DFT results

When wurtzite AlN co-doped with Ca (4.17% of cation sites) and Ti (4.17% of cation sites) (0 GPa, one Al₄₄Ca₂Ti₂N₄₈ quasirandom supercell, spatially uniform +P to −P switching through P6_3/mmc) is calculated with DFT (PBEsol) (remark: not checked against measurements), the barrier height for polarization switching is 168.2 meV per formula unit, the ΔE between final and initial polarization states, E_final − E_initial, with dopants kept on their original sites is 4.7 meV per formula unit and the ferroelectric polarization Ps along c, half of the total reversal 2P_s is 129.8 μC/cm².

We ran r2SCAN+rVV10 on polar orthorhombic (Pca21) ZrO₂ with Gd on 6.25% of the cation sites and compensating vacancies on 1.56% of the O sites ((001) film, 0% biaxial strain, Zr₃₀Gd₂O₆₃ SQS cell, homogeneous polarization switching with polar and spacer layers interchanged) (remark: not checked against measurements) and found that its barrier height for polarization switching is 22.8 meV per formula unit, its ΔE between final and initial polarization states, E_final − E_initial, with dopants kept on their original sites is 6.4 meV per formula unit and its ferroelectric polarization Ps along c, half of the total reversal 2P_s is 47.6 μC/cm².

We ran r2SCAN+rVV10 on GaN (wurtzite, P6_3mc) ((0001) thin film, in-plane biaxial strain 0%, homogeneous ferroelectric switching along the path through the planar h-BN-like configuration) (remark: not checked against measurements) and found that its barrier height for polarization switching is 586.3 meV per formula unit.

When wurtzite AlN co-doped with Ca (16.7% of cation sites) and V (8.33% of cation sites) (0 GPa, one Al₃₆Ca₈V₄N₄₈ quasirandom supercell, spatially uniform +P to −P switching through P6_3/mmc) is calculated with DFT (r2SCAN) (remark: not checked against measurements), the barrier height for polarization switching is 239.8 meV per formula unit, the ΔE between final and initial polarization states, E_final − E_initial, with dopants kept on their original sites is 19.0 meV per formula unit and the ferroelectric polarization Ps along c, half of the total reversal 2P_s is 126.3 μC/cm².

We ran r2SCAN+rVV10 on wurtzite Al₀.₆₇Sc₀.₃₃N with 16.7% B on the cation sublattice (σ = 0, Al₂₄Sc₁₆B₈N₄₈ SQS (one configuration), lowest path found for P reversal of 48 f.u., no constraint on the path) (remark: not checked against measurements) and found that its barrier height for polarization switching is 57.7 meV per formula unit.

When ZrO₂ (Pca2₁) doped with Ce at 3.12% of the cation sublattice (stress-free cell, one SQS of composition Zr₃₁CeO₆₄, uniform +P to -P reversal, polar ↔ spacer layers) is calculated with HSE06 on r2SCAN+rVV10 geometries (remark: not checked against measurements), the barrier height for polarization switching is 36.1 meV per formula unit.

We ran DFT (LDA) on wurtzite Al0.67Sc0.33N with B on 16.7% of the cation sites ((0001) film at -3% biaxial strain, one quasi-random Al24Sc16B8N48 cell, lowest unconstrained path found for polarization reversal in 48 formula units) (remark: not checked against measurements; the path passes a structure below both polar states) and found that its barrier height for polarization switching is 26.7 meV per formula unit.

When wurtzite GaN with 33.3% Sc on the cation sublattice, the Sc atoms occupying only every other basal plane (Ga₃₂Sc₁₆N₄₈ cell relaxed to zero stress, spatially uniform P reversal passing through the layered hexagonal configuration) is calculated with DFT (PBEsol) (remark: not checked against measurements), the barrier height for polarization switching is 197.9 meV per formula unit and the ΔE between final and initial polarization states, E_final − E_initial, with dopants kept on their original sites is 0.2 meV per formula unit.